crystal & symmetry & case & theory & result & lab value \\
\hline
SnCa₄Sr₂GeS₈ & Cm & - & r²SCAN+rVV10 & modulus of rigidity (G) 30 GPa; modulus of elasticity 76 GPa & - \\
Ir₂YGe₂ & P4/nmm & - & r2SCAN & ΔE_f -0.84 eV/atom & - \\
BeZr₄B₇ & P6̄m2 & - & phonons alone in PBEsol, at 300 K & electronic mean free path ℓ at T = 300 K 18.4 nm & - \\
niobium dioxide bromide & Pnma & - & r²SCAN+rVV10 & density 4.91 g/cm³; decomposition energy ΔE_d (compound minus competing phases) -11 meV atom⁻¹; cohesive energy of the solid 5.86 eV/atom & - \\
IrV₆Si & F4₁32 & - & r2SCAN & computed energy band gap 0.00 eV & - \\
GdMo5O8 & P21/c & - & r²SCAN+U & bulk modulus B 114 GPa & - \\
Nd2BiTe4 & Imma & (010) surface & r²SCAN+rVV10 & E_surf 0.45 J/m² & - \\
Si₃As₄O₁₂ & P1 & - & r2SCAN & pressure dependence of the mean index of refraction d⟨n⟩/dP 26.60 10⁻³ per GPa; highest photoelastic stress coefficient 15.37 per TPa; maximum acousto-optic figure of merit M_2 for longitudinal waves 30.22 10⁻¹⁵ s³/kg; Brillouin figure (n⁷p²/ρv)_max 368.3 10⁻⁹ m² s/kg & - \\
Y2NCl2 & P-3m1 & - & r²SCAN+D4 & ΔE_f -2.31 eV/atom & - \\
MoWTe₄ & P6̄m2 & carriers: holes & PBEsol, with HSE06's band energies & percentage of hole resistivity due to acoustic phonon scattering (rounded to the nearest 5%) 5 %; hole DOS effective mass from the HSE06 band structure 0.59 m0 & - \\
TlSc₂C & P6₃/mmc & - & r2SCAN & cohesive energy of the solid 5.01 eV/atom; Fermi-level density of states 0.602 per eV per atom & - \\
Ba2Ir2Ge & Immm & - & r2SCAN & modulus of rigidity (G) 23 GPa; modulus of elasticity 62 GPa & - \\
AgAuHg & P3m1 & - & G0W0@r²SCAN & inelastic lifetime τ of 2 eV electrons in the G0W0 approximation 16.8 fs; G₀W₀ IMFP for 2 eV electrons 21.2 nm; G₀W₀ IMFP for 5 eV electrons 4.3 nm; inelastic lifetime τ of 2 eV holes in the G0W0 approximation 16.2 fs; hole IMFP at 2 eV (G0W0) 14.7 nm & - \\
beta-ZrSi & Cmcm & - & r2SCAN & modulus of rigidity (G) 98 GPa; modulus of elasticity 242 GPa & - \\
Ni₃MgO₇ & P1̄ & - & HSE06 & computed minimum direct energy gap 2.74 eV & - \\
VSnMgO₃F₃ & P2₁ & - & r²SCANh & computed minimum direct energy gap 2.35 eV; density 4.90 g/cm³; decomposition energy ΔE_d (compound minus competing phases) 14 meV atom⁻¹ & - \\
scheelite-type SrMoO4 & I41/a & - & r2SCAN & computed minimum direct energy gap 4.16 eV & - \\
Ga₂GeO₅ & Pnnm & - & r2SCAN & density 4.93 g/cm³; decomposition energy ΔE_d (compound minus competing phases) 14 meV atom⁻¹; cohesive energy of the solid 4.94 eV/atom & density = 4.98 g/cm³ \\
ZnCdMgAs₂ & I4₁/acd & - & r2SCAN & density 5.06 g/cm³; decomposition energy ΔE_d (compound minus competing phases) 19 meV atom⁻¹; cohesive energy of the solid 2.39 eV/atom & - \\
HfW6O14 & P3 & - & r²SCAN+U & atomic volume 11.1 Å³/atom & - \\
SiAsTe3 & R-3 & temperature: 600, bands: hse06, carriers: holes, doping: 19 & AMSET without the carriers' screening of phonons (r²SCAN's bands fitted to HSE06's, with spin-orbit coupling) & AMSET-predicted Seebeck coefficient α at n_h = 10¹⁹ cm⁻³ and T = 600 K 433 μV/K; AMSET-calculated p-type power factor maximized over carrier concentration at 600 K 13.3 μW/(cm K²); peak thermoelectric power factor (PF) for holes along the most favorable axis calculated with AMSET at 600 K 13.5 μW/(cm K²); AMSET peak σS² along the most favorable axis divided by σS² along the least favorable axis at equal p-type doping and 600 K 1.1; ZT_max (p-type, T = 600 K, κ_ph assumed) 0.60 & - \\
TiAlScMgO₆ & R3 & - & r2SCAN & atomic volume 10.0 Å³/atom & - \\
Cs₅TlSc₂B₄O₁₂ & P1 & - & r2SCAN & electronic part of the relative permittivity at the r²SCAN level 2.81 & - \\
Cd2TiSnO6 & P21/c & - & HSEsol & ΔE_f -1.97 eV/atom & - \\
NaI & P63/mmc & - & r2SCAN & net magnetic moment μ 0.00 μB per atom & - \\
Pt₄SrAs₆ & R3̄ & - & HSE06 & ΔE_f -0.80 eV/atom & - \\
SrSeF & C2/m & - & r²SCAN+U & atomic volume 21.9 Å³/atom & - \\
SnHgEr & P6₃/mmc & - & r2SCAN & modulus of rigidity (G) 33 GPa; modulus of elasticity 86 GPa & - \\
stannite CdCu₂SiTe₄ & I4̄2m & temperature: 300 & r2SCAN & κ_L along c at 300 K (r2SCAN-BTE) 4.28 W m⁻¹ K⁻¹ & - \\
HfCrSbO₆ & P3̄1c & - & r²SCAN+U & largest local moment 2.43 μB; magnetic polarization J 0.00 T; lowest energy among non-FM spin configurations, referenced to FM -4 meV per magnetic atom & - \\
Ni₂LiO₄ & Fd3̄m & - & r2SCAN & product of bulk resistivity and electron mean free path 23.8 10⁻¹⁶ Ω m²; ρλ along the best axis 23.8 10⁻¹⁶ Ω m²; ρλ along the worst axis 23.8 10⁻¹⁶ Ω m²; transport spin polarization (negative if minority spins dominate) 0.00 % & - \\
LaIn3S6 & P21/m & - & derived from AMSET without the carriers' screening of phonons (r²SCAN's bands fitted to HSE06's, with spin-orbit coupling), and from the phonons' Boltzmann equation (r²SCAN) & n-type zT_max at 900 K with κ_lat extrapolated from 300 K 0.39 & - \\